Q: What does r2SCAN give for GaMnCrC (space group P-3m1, #164)?
A: The shear modulus is 112 GPa, the Young's modulus is 271 GPa, the Poisson ratio is 0.21, the density is 6.92 g/cm³, the hydrostatic bulk modulus is 154 GPa and the universal anisotropy index is 0.02.

Q: What does r2SCAN give for Sr2CN2Cl2 (space group C2/m, #12)?
A: The shear modulus is 18.9 GPa, the Young's modulus is 50.0 GPa, the Poisson ratio is 0.32, the density is 3.20 g/cm³, the hydrostatic bulk modulus is 45.0 GPa and the universal anisotropy index is 0.64.

Q: What does r2SCAN+rVV10 give for Tb7MnI12 (space group R-3)?
A: The shear modulus is 14.7 GPa, the Young's modulus is 36.2 GPa, the Poisson ratio is 0.23, the density is 6.10 g/cm³, the hydrostatic bulk modulus is 22.0 GPa and the universal anisotropy index is 0.28.

Measurements on LuH3 (P-3c1) find a density of 8.36 g/cm³ (hexagonal) and a bulk modulus of 90 GPa (hexagonal (hcp metal sublattice), pressure derivative fixed at 4, equation of state fit).
Task: estimate the r2SCAN result for LuH3 (space group P-3c1).
Answer: shear modulus 65.3 GPa, Young's modulus 158 GPa, Poisson ratio 0.21, density 8.61 g/cm³, hydrostatic bulk modulus 89.3 GPa and universal anisotropy index 0.39

Task: estimate the r2SCAN result for Ru2Gd3Ge3 (space group Cmcm, #63).
Answer: shear modulus 54.4 GPa, Young's modulus 138 GPa, Poisson ratio 0.27, density 9.02 g/cm³, hydrostatic bulk modulus 101 GPa and universal anisotropy index 0.25

Task: estimate the r2SCAN result for Ga2Zn9Mg3 (space group Immm, #71).
Answer: shear modulus 22.2 GPa, Young's modulus 60.3 GPa, Poisson ratio 0.36, density 5.82 g/cm³, hydrostatic bulk modulus 70.2 GPa and universal anisotropy index 0.71

Task: estimate the r2SCAN result for Rh3Zr2Mg (space group Cmmm, #65).
Answer: shear modulus 47.2 GPa, Young's modulus 129 GPa, Poisson ratio 0.37, density 8.49 g/cm³, hydrostatic bulk modulus 160 GPa and universal anisotropy index 0.89

Q: What does r2SCAN give for InCoFe2N (space group P4/mmm, #123)?
A: The shear modulus is 86.5 GPa, the Young's modulus is 225 GPa, the Poisson ratio is 0.30, the density is 8.54 g/cm³, the hydrostatic bulk modulus is 185 GPa and the universal anisotropy index is 0.26.

Task: estimate the r2SCAN+U+rVV10 result for CrAl2Cl8 (space group Pca21, #29).
Answer: shear modulus 7.2 GPa, Young's modulus 17.9 GPa, Poisson ratio 0.24, density 2.30 g/cm³, hydrostatic bulk modulus 11.2 GPa and universal anisotropy index 0.61

Task: estimate the r2SCAN result for Zn11Ca (space group I41/amd, #141).
Answer: shear modulus 54.3 GPa, Young's modulus 134 GPa, Poisson ratio 0.24, density 6.78 g/cm³, hydrostatic bulk modulus 85.0 GPa and universal anisotropy index 0.09

Task: estimate the r2SCAN result for Al2Ru2La2C (space group C2/m, #12).
Answer: shear modulus 37.5 GPa, Young's modulus 96.8 GPa, Poisson ratio 0.29, density 6.39 g/cm³, hydrostatic bulk modulus 70.5 GPa and universal anisotropy index 0.95

Task: estimate the r2SCAN+rVV10 result for C7H12Li2O11S (space group P-1, #2).
Answer: shear modulus 14.3 GPa, Young's modulus 36.6 GPa, Poisson ratio 0.28, density 1.83 g/cm³, hydrostatic bulk modulus 25.9 GPa and universal anisotropy index 2.9

When HgAg4Ge2S7 (Cc) is measured, the density is 5.321 g/cm³ (monoclinic, calculated from X-ray cell).
Task: estimate the r2SCAN result for HgAg4Ge2S7 (space group Cc, #9).
Answer: shear modulus 14.4 GPa, Young's modulus 39.4 GPa, Poisson ratio 0.37, density 5.24 g/cm³, hydrostatic bulk modulus 50.2 GPa and universal anisotropy index 0.23

Task: estimate the r2SCAN result for BiZr4As2P (space group P-6m2, #187).
Answer: shear modulus 67.0 GPa, Young's modulus 169 GPa, Poisson ratio 0.26, density 7.33 g/cm³, hydrostatic bulk modulus 118 GPa and universal anisotropy index 0.74

Q: What does r2SCAN+rVV10 give for Ba3Se2S (space group C2/c, #15)?
A: The shear modulus is 24.5 GPa, the Young's modulus is 61.5 GPa, the Poisson ratio is 0.26, the density is 4.77 g/cm³, the hydrostatic bulk modulus is 42.4 GPa and the universal anisotropy index is 1.1.

Q: What does r2SCAN+rVV10 give for C32H28MnO10 (space group P-1, #2)?
A: The shear modulus is 8.6 GPa, the Young's modulus is 22.6 GPa, the Poisson ratio is 0.32, the density is 1.54 g/cm³, the hydrostatic bulk modulus is 14.3 GPa and the universal anisotropy index is 12.

Experimentally, LiGeSe2 (triclinic) has a density of 4.255 g/cm³ (calculated from lattice parameters, X-ray).
Q: What does r2SCAN give for LiGeSe2 (space group P-1)?
A: The shear modulus is 12.4 GPa, the Young's modulus is 31.4 GPa, the Poisson ratio is 0.26, the density is 4.14 g/cm³, the hydrostatic bulk modulus is 20.6 GPa and the universal anisotropy index is 1.7.

Task: estimate the r2SCAN+rVV10 result for InLa5Se8 (space group I-4, #82).
Answer: shear modulus 30.0 GPa, Young's modulus 77.6 GPa, Poisson ratio 0.29, density 6.33 g/cm³, hydrostatic bulk modulus 62.3 GPa and universal anisotropy index 0.55

Q: What does r2SCAN give for MnSc2Ge2 (space group P4/mbm, #127)?
A: The shear modulus is 69.7 GPa, the Young's modulus is 166 GPa, the Poisson ratio is 0.19, the density is 5.30 g/cm³, the hydrostatic bulk modulus is 88.3 GPa and the universal anisotropy index is 0.33.

Task: estimate the r2SCAN result for Al3Y9N2 (space group P-3m1, #164).
Answer: shear modulus 48.7 GPa, Young's modulus 119 GPa, Poisson ratio 0.22, density 4.57 g/cm³, hydrostatic bulk modulus 70.9 GPa and universal anisotropy index 0.11

Task: estimate the r2SCAN result for Pd6MnNb (space group P4/mmm, #123).
Answer: shear modulus 84.6 GPa, Young's modulus 220 GPa, Poisson ratio 0.30, density 10.8 g/cm³, hydrostatic bulk modulus 187 GPa and universal anisotropy index 0.61

Task: estimate the r2SCAN+rVV10 result for YbCsS2 (space group P63/mmc, #194).
Answer: shear modulus 26.3 GPa, Young's modulus 66.2 GPa, Poisson ratio 0.26, density 5.51 g/cm³, hydrostatic bulk modulus 45.2 GPa and universal anisotropy index 0.02

Task: estimate the r2SCAN result for ZnAuMg (space group P63/mmc, #194).
Answer: shear modulus 35.3 GPa, Young's modulus 93.6 GPa, Poisson ratio 0.33, density 9.35 g/cm³, hydrostatic bulk modulus 85.0 GPa and universal anisotropy index 0.49

Q: What does r2SCAN give for BaGeV2O8 (space group P-3, #147)?
A: The shear modulus is 37.4 GPa, the Young's modulus is 85.1 GPa, the Poisson ratio is 0.14, the density is 4.27 g/cm³, the hydrostatic bulk modulus is 37.4 GPa and the universal anisotropy index is 0.65.